formula; functional; remark; result
PtGe2 on diamond(111); r2SCAN with HSE06 band edges; this method failed its lab check; "Schottky barrier to the conduction band 4.46 eV; Schottky barrier to the valence band 0.84 eV"
Pd(001) coating on Mo2C(101); r2SCAN+rVV10; -; interfacial distance 1.75 Å